- KCsH2F4 in I422, #97: DFT (LDA) hole mass (harmonic mean over directions) 2.209 m_e, highest zone-centre vibration of the computed cell 1744 cm⁻¹
- Ge4SnSiN8 in Pm: PBEsol+D3(BJ) (remark: doubtful) hole mass (harmonic mean over directions) 5.665 m_e
- Pb3MgI8 in P2/m, #10: revPBE+D3(BJ) hole mass (harmonic mean over directions) 1.179 m_e
- SnTiCd2O6 in R3, #146: DFT (PBEsol) hole mass (harmonic mean over directions) 1.245 m_e, shear modulus (Hill average) 47.06 GPa, Young's modulus (Hill average) 128.0 GPa, highest zone-centre vibration of the computed cell 636.3 cm⁻¹, energy of mixing from CdTiO3 and CdSnO3 in the R-3 structure 26.93 meV/atom, Poisson's ratio (Hill average) 0.360
- AlIn3Te4 in Cmcm, #63: DFT (r2SCAN) hole mass (harmonic mean over directions) 0.381 m_e
- W2Mo2SeTe7 in Pm: DFT (PBE) hole mass (harmonic mean over directions) 1.489 m_e
- Bi3AsAl4O12 in R3m, #160: DFT (PBE) hole mass (harmonic mean over directions) 1.512 m_e, energy of mixing from BiAlO3 and AsAlO3 in the R3m structure 8.812 meV/atom
- Ge4HfSn2SiO16 in P1, #1: DFT (PBEsol) (remark: doubtful) hole mass (harmonic mean over directions) 4.866 m_e
- GaAlSb2 in Cm: DFT (PBEsol) hole mass (harmonic mean over directions) 0.097 m_e
- Al3GaIn2P6 in Cm, #8: PW91 hole mass (harmonic mean over directions) 0.264 m_e
- MgCdAl4O8 in F-43m: DFT (PBEsol) hole mass (harmonic mean over directions) 1.068 m_e
- Sn5GeN8 in Pm, #6: DFT (PBE) (remark: doubtful) hole mass (harmonic mean over directions) 2.658 m_e
- TaPO5 in P4/nmm, #129: DFT (PBEsol) (remark: doubtful) hole mass (harmonic mean over directions) 1.892 m_e
- antimony(III) telluride in Pnma, #62: DFT (LDA) hole mass (harmonic mean over directions) 1.085 m_e; vs observed: Sb2Te3 (R-3m): hole mass = 0.34 m_e (lower valence band, pocket principal axis m2)
- 3R-molybdenum diselenide, nanosheet, 2 layers: PBE+D3(BJ) hole mass (harmonic mean over directions) 1.316 m_e
- SnSi3O8 in Immm, #71: mBJ hole mass (harmonic mean over directions) 1.528 m_e
- Ba4ZrSnTi2O12 in Pmm2: DFT (PBEsol) (remark: doubtful) hole mass (harmonic mean over directions) 1.158 m_e
- In2Li2RbCs3Cl12 in R3m, #160: DFT (r2SCAN) hole mass (harmonic mean over directions) 1.675 m_e, energy of mixing from Cs2LiInCl6 and Rb2LiInCl6 in the R-3m structure 0.847 meV/atom
- Ge2CO2 in I-4m2, #119, nanosheet, 4 layers: PBE+D3(BJ) (remark: doubtful) hole mass (harmonic mean over directions) 0.525 m_e
- Ga3AlY2N6 in P1, #1: DFT (PBEsol) hole mass (harmonic mean over directions) 1.237 m_e, energy of mixing from YAl2N3 and YGa2N3 in the Cmc21 structure 1.354 meV/atom
- PbI2 in Cmce, sheet, 4 layers: DFT (LDA) hole mass (harmonic mean over directions) 0.946 m_e
- B6N3AsP2 in P31m, #157: rev-vdW-DF2 hole mass (harmonic mean over directions) 0.375 m_e
- Al3Ga2InP6 in Cm, #8: DFT (PBE) hole mass (harmonic mean over directions) 0.273 m_e, shear modulus (Hill average) 45.16 GPa, Young's modulus (Hill average) 113.2 GPa, highest zone-centre vibration of the computed cell 418.0 cm⁻¹, energy of mixing from GaAlP2 and InAlP2 in the R3m structure -1.595 meV/atom, Poisson's ratio (Hill average) 0.253
- Nb2AgLiO6 in R3, #146: DFT (PBE) (remark: doubtful) hole mass (harmonic mean over directions) 2.630 m_e